| formula | symmetry | functional | result |
|---|---|---|---|
| Cu4Te3S | I-42m | r2SCAN+rVV10 | mass per unit volume 6.21 g/cm³; E_compound − E_competing phases 24 meV per atom; atomisation energy per atom 3.49 eV atom⁻¹; electronic density of states at the Fermi level N(EF) 0.68 per eV per atom |
| Sc2TiAl6 | I4_1/amd | a calculation of the electrons' pair interaction (RPA screening on LDA's bands, with Morel-Anderson retardation) | effective Coulomb repulsion μ* at a phonon energy scale of 25 meV 0.10 |
| Cu2Te2Se | P-1 | r2SCAN | mass per unit volume 6.28 g/cm³; E_compound − E_competing phases 105 meV per atom; atomisation energy per atom 2.98 eV atom⁻¹; electronic density of states at the Fermi level N(EF) 0.22 per eV per atom |
| HfGe2O6 | P4_2/mnm | r2SCAN | formation energy per atom -2.4 eV atom⁻¹ |
| As2P2S7(201) | P2_1/c | r2SCAN+rVV10 | γ_surf 0.2 J/m^2 |
| K2Na3In4I9 | I4/mmm | r2SCAN+rVV10 | shear modulus of elasticity 6 GPa; modulus of elasticity in tension 17 GPa |
| Ag3In2(AsO4)3 | R-3c | HSE06 | theoretical band gap 2.9 eV |
| MgTi4C3N2 | R-3m | r2SCAN | room-temperature resistivity 20 μΩ cm |